Calculations on a bilayer of TaOI<sub>2</sub> with r²SCAN+rVV10 yield a work of separation of 0.251 J/m2, a tangential interface stiffness (K<sub>t</sub>) of 16.9 GPa/nm and an interlayer gap between outermost atomic planes of 2.86 Å.